r2SCAN+rVV10 with HSE06 band edges predicts that the CuAlTe$_{2}$(110)/c-BN(110) heterojunction has a VBM of CuAlTe$_{2}$ relative to BN of 2.34 eV and a CBM of CuAlTe$_{2}$ relative to BN of -1.34 eV.

r2SCAN+rVV10 predicts that the Rh(100)/Y$_{2}$BiO$_{2}$(001) interface has an interfacial work of separation of 3.70 J m⁻², a shortest interatomic distance across the interface of 3.11 angstrom and a ΔΦ (Rh relative to Y$_{2}$BiO$_{2}$) of 1.12 eV.